Simulation summary

Q: What does r2SCAN+rVV10 give for one Xe atom in Si₄O₅N₂ in the amorphous state (at one cell's limiting aperture, a ring window of 9 Si, 2 N and 7 O atoms, centered 1.84 Å from the closest atom of the undeformed glass, nearest contact Xe–O 2.61 Å) (remark: not checked against measurements; a learned potential made the glass)?
A: The barrier to permeation (highest point of the easiest path through the glass, relative to the free gas) is 4.99 eV, the barrier to diffusion (highest point of the easiest path through the glass, relative to the lowest site) is 4.73 eV and the zero-point correction to the barrier to permeation is 0.02 eV.

Task: estimate the r2SCAN+rVV10 result for one HCl molecule in organosilicate glass (SiCOH) with CH3/Si = 2/3 (Si₂₇C₁₈O₄₅H₅₄ model) (at the bottleneck of one simulation cell, centered 1.64 Å from the nearest atom of the unperturbed glass, shortest guest–host contact H···O 1.78 Å) (remark: not checked against measurements; the glass is a bond-switching model; what the saddle joins is unconfirmed; one of the path's saddles is unconfirmed, so the barrier may be too low; a lower path may be missing; the top is approximate, as no saddle converged).
Answer: barrier to permeation (highest point of the easiest path through the glass, relative to the free gas) 0.11 eV, barrier to diffusion (highest point of the easiest path through the glass, relative to the lowest site) 0.64 eV and zero-point correction to the barrier to permeation 0.06 eV

Task: estimate the PBE0-D3(BJ) on r2SCAN+rVV10 geometries result for one Ne atom in amorphous SiO2 of low density (at one cell's bottleneck, in a ring of 8 Si and 8 O atoms, centred 2.29 Å from the nearest atom of the undisturbed glass, closest contact Ne to O 2.51 Å) (remark: not checked against measurements; the glass is a bond-switching model).
Answer: barrier to permeation (highest point of the easiest path through the glass, relative to the free gas) 0.23 eV and barrier to diffusion (highest point of the easiest path through the glass, relative to the lowest site) 0.29 eV

Task: estimate the rev-vdW-DF2 on r2SCAN+rVV10 geometries result for one triplet O2 molecule in phosphosilicate glass with one P to eight Si (modelled as Si32P4O74) (at one cell's bottleneck, in a ring of 9 Si, 1 P and 10 O atoms, centred 2.18 Å from the nearest atom of the undisturbed glass, closest contact O to O 2.55 Å) (remark: not checked against measurements; the glass is a bond-switching model; the search can miss sites where the gas takes an electron or reacts).
Answer: barrier to permeation (highest point of the easiest path through the glass, relative to the free gas) 0.68 eV and barrier to diffusion (highest point of the easiest path through the glass, relative to the lowest site) 0.92 eV

Q: What does r2SCAN+rVV10 give for one H2O molecule in x = 1.5 composition of a-SiOₓ modeled by Si₄₄O₆₆ (at one supercell's bottleneck, ringed by 10 Si and 9 O atoms and centred 2.52 Å from the nearest atom of the empty host, with a closest H–O contact of 1.76 Å) (remark: not checked against measurements; the glass is a bond-switching model)?
A: The barrier to permeation (highest point of the easiest path through the glass, relative to the free gas) is -0.21 eV, the barrier to diffusion (highest point of the easiest path through the glass, relative to the lowest site) is 0.44 eV and the zero-point correction to the barrier to permeation is 0.09 eV.

Q: What does r2SCAN on r2SCAN+rVV10 geometries give for one CO2 molecule in hydrogenated amorphous carbon (a-C:H) with 36% H (modelled as C96H54) (at one cell's bottleneck, in a ring of 17 C atoms, centred 1.46 Å from the nearest atom of the undisturbed glass, closest contact O to H 1.98 Å) (remark: not checked against measurements; the glass is a bond-switching model; for the intact gas, which may also react with the glass)?
A: The barrier to permeation (highest point of the easiest path through the glass, relative to the free gas) is 2.25 eV and the barrier to diffusion (highest point of the easiest path through the glass, relative to the lowest site) is 2.16 eV.

Q: What does r2SCAN on r2SCAN+rVV10 geometries give for one CO2 molecule in hydrogenated amorphous silicon carbonitride (SiCN:H) with 21% H (modelled as Si46N32C26H28) (remark: not checked against measurements; the glass is a bond-switching model; for the intact gas, which may also react with the glass; may be too low, as a cell with no path isn't counted; in some cells the gas reacts beyond the saddle)?
A: The barrier to permeation (highest point of the easiest path through the glass, relative to the free gas, median over 2 cells) is 1.62 eV and the barrier to diffusion (highest point of the easiest path through the glass, relative to the lowest site, median over 2 cells) is 1.24 eV.

Task: estimate the r2SCAN on r2SCAN+rVV10 geometries result for one HF molecule in organosilicate glass (SiCOH) with CH3/Si = 1 (Si₂₂C₂₂O₃₃H₆₆ model) (at the bottleneck of one simulation cell, centered 1.32 Å from the nearest atom of the unperturbed glass, shortest guest–host contact H···O 1.54 Å) (remark: not checked against measurements; the glass is a bond-switching model; a lower path may be missing).
Answer: barrier to permeation (highest point of the easiest path through the glass, relative to the free gas) -0.05 eV and barrier to diffusion (highest point of the easiest path through the glass, relative to the lowest site) 0.39 eV

Q: What does r2SCAN+rVV10 give for one H2 molecule in Si₂N₂O in the amorphous state (bottleneck site of one supercell, within a ring formed by 5 Si and 5 N atoms, centred 2.09 Å from the closest atom of the undistorted network, shortest contact H···O = 2.21 Å) (remark: not checked against measurements; a learned potential made the glass)?
A: The barrier to permeation (highest point of the easiest path through the glass, relative to the free gas) is 1.13 eV, the barrier to diffusion (highest point of the easiest path through the glass, relative to the lowest site) is 1.13 eV and the zero-point correction to the barrier to permeation is 0.18 eV.

Q: What does PBE0-D3(BJ) on r2SCAN+rVV10 geometries give for one Kr atom in amorphous HfO2 (remark: not checked against measurements; a learned potential made the glass; in some cells the gas only turns or shifts at the saddle, or the barrier is only a lower bound for its path, or a lower path may be missing, or one of the path's saddles is unconfirmed, so the barrier may be too low)?
A: The barrier to permeation (highest point of the easiest path through the glass, relative to the free gas, median over 5 cells) is 6.32 eV and the barrier to diffusion (highest point of the easiest path through the glass, relative to the lowest site, median over 5 cells) is 4.20 eV.

Q: What does r2SCAN+rVV10 give for one Ne atom in amorphous AlN (at one cell's bottleneck, in a ring of 4 Al and 4 N atoms, centred 1.85 Å from the nearest atom of the undisturbed glass, closest contact Ne to Al 1.99 Å) (remark: not checked against measurements; a learned potential made the glass; bonds of the glass change)?
A: The barrier to permeation (highest point of the easiest path through the glass, relative to the free gas) is 4.02 eV and the zero-point correction to the barrier to permeation is 0.06 eV.

Q: What does PBE0-D3(BJ) on r2SCAN+rVV10 geometries give for one NH3 molecule in hydrogenated amorphous silicon carbonitride (SiCN:H) with 39% H (modelled as Si36N22C28H54) (remark: not checked against measurements; the glass is a bond-switching model; in some cells a lower path may be missing)?
A: The barrier to permeation (highest point of the easiest path through the glass, relative to the free gas, median over 5 cells) is 0.17 eV and the barrier to diffusion (highest point of the easiest path through the glass, relative to the lowest site, median over 5 cells) is 0.86 eV.

Task: estimate the r2SCAN on r2SCAN+rVV10 geometries result for one Ar atom in amorphous SiOC (9 at.% C, no H, modeled as Si₄₂C₁₀O₆₄) (at one cell's limiting aperture, a ring window of 10 Si, 1 C and 9 O atoms, centered 2.33 Å from the closest atom of the undeformed glass, nearest contact Ar–O 2.57 Å) (remark: not checked against measurements; the glass is a bond-switching model).
Answer: barrier to permeation (highest point of the easiest path through the glass, relative to the free gas) 1.12 eV and barrier to diffusion (highest point of the easiest path through the glass, relative to the lowest site) 1.21 eV

Q: What does rev-vdW-DF2 on r2SCAN+rVV10 geometries give for one Kr atom in Al₂O₃ in the amorphous state (remark: not checked against measurements; a learned potential made the glass; in some cells the gas only turns or shifts at the saddle, or one of the path's saddles is unconfirmed, so the barrier may be too low, or a lower path may be missing, or the top is approximate, as no saddle converged)?
A: The barrier to permeation (highest point of the easiest path through the glass, relative to the free gas, median over 5 cells) is 6.29 eV and the barrier to diffusion (highest point of the easiest path through the glass, relative to the lowest site, median over 5 cells) is 4.55 eV.

Q: What does rev-vdW-DF2 on r2SCAN+rVV10 geometries give for one NO molecule in OSG (SiCOH) with one methyl group per three Si atoms (modeled as Si₃₀C₁₀O₅₅H₃₀) (at the bottleneck of one simulation cell, centered 1.66 Å from the nearest atom of the unperturbed glass, shortest guest–host contact N···H 2.18 Å) (remark: not checked against measurements; the glass is a bond-switching model; the search can miss sites where the gas takes an electron or reacts; the barrier is only a lower bound for its path; the top is approximate, as no saddle converged)?
A: The barrier to permeation (highest point of the easiest path through the glass, relative to the free gas) is 0.38 eV and the barrier to diffusion (highest point of the easiest path through the glass, relative to the lowest site) is 0.64 eV.

Task: estimate the r2SCAN on r2SCAN+rVV10 geometries result for one Ar atom in Ta₂O₅ in the amorphous state (at one supercell's bottleneck, ringed by 5 Ta and 5 O atoms and centred 1.9 Å from the nearest atom of the empty host, with a closest Ar–O contact of 2.65 Å) (remark: not checked against measurements; a learned potential made the glass).
Answer: barrier to permeation (highest point of the easiest path through the glass, relative to the free gas) 1.80 eV and barrier to diffusion (highest point of the easiest path through the glass, relative to the lowest site) 1.56 eV